Computed values

1. Ti3NbC2N2 (space group Pm), neutral V_Ti (site 2 of 4), 32-atom cell: OFR2 mean density of states in a window of roughly ±0.4 eV centred on EF 0.301 states/eV per atom